Computed values

compound & symmetry & system & theory & remark & result \\
\hline
silver bismuth diselenide & I41/amd & - & r²SCAN+rVV10 & doubtful: it includes the strain energy of another functional's geometry & total energy with respect to the P4/mmm structure -57.10 meV per atom \\
CuIn & Pm-3m & - & PBE+D3(BJ) & doubtful: it includes the strain energy of another functional's geometry & total energy with respect to the P4/mmm structure 7.48 meV per atom \\
KLaSn2O6 & Fm-3m & - & MACE-MPA-0+D3(BJ) (machine-learned potential) & - & total energy with respect to the P4/mmm structure 97.23 meV per atom \\
Ca2ZrTiO6 & Fm-3m & - & DFT (PBEsol) & - & total energy with respect to the P4/mmm structure -15.45 meV per atom \\
lead zirconate titanate 50/50 & P4/mmm & optimized from a Cmmm geometry & DFT (PBEsol) & - & total energy with respect to the P4/mmm structure 0.00 meV per atom \\
sodium bismuth disulfide & R-3m & - & r2SCAN meta-GGA & doubtful: it includes the strain energy of another functional's geometry & total energy with respect to the P4/mmm structure -94.58 meV per atom \\
AgScSe2 & R-3m & - & DFT (PBE) & - & total energy with respect to the P4/mmm structure -102.5 meV per atom \\
Pb2ZrNbO6 & P4mm & - & LAK & doubtful: it includes the strain energy of another functional's geometry & total energy with respect to the P4/mmm structure -22.76 meV per atom \\
sodium lanthanum titanate & Imm2 & - & MACE-MPA-0 (machine-learned potential) & - & total energy with respect to the P4/mmm structure 11.24 meV per atom \\
RuPd & Pm-3m & - & revTPSS & doubtful: it includes the strain energy of another functional's geometry & total energy with respect to the P4/mmm structure 255.8 meV per atom \\
Pb2SnTiO6 & R3m & - & r2SCAN meta-GGA & doubtful: it includes the strain energy of another functional's geometry & total energy with respect to the P4/mmm structure -22.50 meV per atom \\
Sn2ZrTiO6 & R3m & - & RPBE & doubtful: it includes the strain energy of another functional's geometry & total energy with respect to the P4/mmm structure -99.92 meV per atom \\
Sr2ZrTiO6 & Pmm2 & - & DFT (PBEsol) & - & total energy with respect to the P4/mmm structure -0.20 meV per atom \\
Ba2ZrHfO6 & P4/mmm & started as P4mm & DFT (PBE) & - & total energy with respect to the P4/mmm structure -0.22 meV per atom \\
B2 NbRu & - & - & PET-OMat-S (machine-learned potential) & - & total energy with respect to the P4/mmm structure 13.46 meV per atom \\
Mg3ZnO4 & Cmmm & - & DFT (PBE) & - & total energy with respect to the P4/mmm structure -1.67 meV per atom \\
PtMn & R-3m & - & DFT (PBEsol) & not the ground state & total energy with respect to the P4/mmm structure 192.5 meV per atom; Voigt-Reuss-Hill Poisson ratio ν_VRH 0.344; v_L (polycrystal) 4.247 km/s; polycrystalline transverse sound velocity 2.072 km/s; elastic Debye temperature θ_D 284.6 K \\
CdHgSe2 & R3m & - & PBE+D3(BJ) & doubtful: it includes the strain energy of another functional's geometry & total energy with respect to the P4/mmm structure -61.51 meV per atom \\
hafnium zirconate & Cmmm & - & DFT (PBE) & - & total energy with respect to the P4/mmm structure -40.43 meV per atom \\
AgZn & R-3m & - & rSCAN & doubtful: it includes the strain energy of another functional's geometry & total energy with respect to the P4/mmm structure 19.29 meV per atom \\
Sr2HfTiO6 & I4/m & - & PBE+U & - & total energy with respect to the P4/mmm structure -20.37 meV per atom \\
SrCaZr2O6 & Cmmm & - & r²SCAN+rVV10 & doubtful: it includes the strain energy of another functional's geometry & total energy with respect to the P4/mmm structure -70.11 meV per atom \\
β′-TaRu & - & optimized from a Cmmm geometry & PET-OMAD-S (machine-learned potential) & - & total energy with respect to the P4/mmm structure -1.26 meV per atom \\
NiPt & R-3m & - & EAM (force field) & - & total energy with respect to the P4/mmm structure 38.63 meV per atom \\
Pb2ZrSnO6 & P4mm & - & MACE-MPA-0 (machine-learned potential) & - & total energy with respect to the P4/mmm structure -34.30 meV per atom \\
ScPb2TaO6 & P4/mmm & started as Pmmm & DFT (PBE) & doubtful: it includes the strain energy of another functional's geometry & total energy with respect to the P4/mmm structure -0.02 meV per atom \\
Ba2FeSnO6 & Pmmm & - & r2SCAN meta-GGA & doubtful: it includes the strain energy of another functional's geometry & total energy with respect to the P4/mmm structure -4.85 meV per atom \\
MgIn3 & I4/mmm & - & SevenNet-l3i5 (machine-learned potential) & - & total energy with respect to the P4/mmm structure 8.52 meV per atom \\
CdZnO2 & P3m1 & - & MACE-MPA-0 (machine-learned potential) & - & total energy with respect to the P4/mmm structure -118.9 meV per atom \\
NiCu & Pm-3m & - & DFT-LDA & doubtful: it includes the strain energy of another functional's geometry & total energy with respect to the P4/mmm structure 42.16 meV per atom \\
Ba2ZrTiO6 & Fm-3m & - & rSCAN & doubtful: it includes the strain energy of another functional's geometry & total energy with respect to the P4/mmm structure -12.06 meV per atom \\
Pb2SnHfO6 & R3m & - & DFT (PBE) & - & total energy with respect to the P4/mmm structure -28.98 meV per atom \\